Calculated properties

At the HSE level, an atomically thin sheet of ZrSnS4 (P2/m) (1 layer thick) shows a calculated bandgap of 1.16 eV.
At the HSE level, TiGeO4 (I41md) shows a calculated bandgap of 3.01 eV.
According to HSE, the (010) surface of Mg5ZnO6 (Cmmm) (19.0 Å film) has a calculated bandgap of 3.96 eV.
At the HSE06@PBE level, an atomically thin sheet of HfSSe (Cm) (2 ML) shows a calculated bandgap of 1.54 eV.
According to PBE0@PBE, the (11-20) surface of MgZnTe2 (P3m1) (13.4 Å film) has a calculated bandgap of 3.34 eV.
At the HSE06@PBE level, orthorhombic ZnGeN2(100) (film thickness 10.9 Å) shows a calculated bandgap of 2.31 eV. As measured, bulk ZnGeN2 (Pna21) has a band gap of 3.2 eV.
At the r²SCAN level, SrHF (F-43m) shows a calculated bandgap of 4.91 eV.
At the GGA-PBE level, Na2TaNbO6 (P4/m) shows a calculated bandgap of 1.94 eV.
According to GGA-PBE, Hf2TeSO10 (Pmc2_1) has a calculated bandgap of 1.57 eV.
At the GGA-PBEsol level, Ga3Al2AsSb4(100) (Imm2) (film thickness 8.6 Å) shows a calculated bandgap of 0.49 eV.
At the HSEsol level, the (110) surface of ZnSnSb2 (I-42d) (6.6 Å film) (remark: doubtful: so small a gap may close between the k-points) shows a calculated bandgap of 0.08 eV. When bulk ZnSnSb2 (chalcopyrite, I-42d) is measured, the band gap is 0.4 eV (298 K).
At the AM05 level, Mg2TiGeO6 (R3) shows a calculated bandgap of 3.32 eV.